Computed values

Within PBE, W2MoO9 in P-3m1, no. 164 (+2% (0001) biaxial strain) (remark: doubtful: the gap is so narrow that the bands may be inverted) is found to have a hole mass (harmonic mean over directions) of 1.760 m_e.

YSc4InN6 in C2/m, no. 12 (+0.8% (001) biaxial strain) was studied in PBEsol, where its hole mass (harmonic mean over directions) equals 0.486 m_e, its energy relative to the unstrained cell equals 1.948 meV/atom and its mean in-plane stress, positive in tension equals 3.427 GPa.

Within r2SCAN, YLuSi2O7 in C2/m, no. 12 (-1.5% biaxial strain parallel to (100), zero out-of-plane strain) is found to have a hole mass (harmonic mean over directions) of 2.807 m_e, an energy relative to the unstrained cell of 7.360 meV/atom and a mean in-plane stress, positive in tension of -5.667 GPa.

zinc-blende AlP in F-43m (on the lattice of GaP) was studied in PBE, where its hole mass (harmonic mean over directions) equals 0.355 m_e.

Within WC, CdZn3Te4 in Cm (-1.5% biaxial strain in the (001) plane) is found to have a hole mass (harmonic mean over directions) of 0.186 m_e, an energy relative to the unstrained cell of 2.812 meV/atom and a mean in-plane stress, positive in tension of -1.021 GPa.

Ge2Y2Te5 in P-3m1, no. 164 was studied in LDA, where its hole mass (harmonic mean over directions) equals 0.394 m_e.

Within PBE+D3(BJ), ordered W0.75Mo0.25Se1.5Te0.5 in P3m1, no. 156 (-0.75% (0001) biaxial strain) is found to have a hole mass (harmonic mean over directions) of 1.059 m_e, an energy relative to the unstrained cell of 1.669 meV/atom and a mean in-plane stress, positive in tension of -1.641 GPa.

hafnia (HfO2) in P3121, no. 152 (+4.5% shear, axes [11-20] and [1-100]) was studied in PBEsol (remark: doubtful), where its hole mass (harmonic mean over directions) equals 1.980 m_e.

Within PBE, Zn2SSe in P3m1 is found to have a hole mass (harmonic mean over directions) of 0.317 m_e.

Within PBEsol, GeSi3O8 in C2/m (-0.5% biaxial strain in the (001) plane) is found to have a hole mass (harmonic mean over directions) of 1.257 m_e, an energy relative to the unstrained cell of 0.707 meV/atom and a mean in-plane stress, positive in tension of -2.523 GPa.

Within r2SCAN, ordered Zr0.5Hf0.5O2 in P21212, no. 18 (remark: doubtful) is found to have a hole mass (harmonic mean over directions) of 2.579 m_e.

Within PBE+SOC, RbLiSO in P3m1 is found to have a hole mass (harmonic mean over directions) of 2.511 m_e.

Within LDA, Na6SiWO8 in P2, no. 3 (+1% (100) biaxial strain) (remark: doubtful) is found to have a hole mass (harmonic mean over directions) of 2.789 m_e.

ordered Hf0.5Ti0.5O2 in Pmmm, no. 47 (under uniaxial strain of -3.6% in the [100] direction, other dimensions fixed) was studied in r2SCAN, where its hole mass (harmonic mean over directions) equals 2.460 m_e, its energy relative to the unstrained cell equals 25.29 meV/atom and its uniaxial stress, positive in tension equals -19.80 GPa.

SnCO4 in Cc was studied in PBE+D3(BJ) (remark: doubtful), where its hole mass (harmonic mean over directions) equals 5.208 m_e.

Bi2ScFeO6 in Cm, no. 8 was studied in PBE, where its hole mass (harmonic mean over directions) equals 1.993 m_e and its largest spin moment on one atom equals 3.930 μB.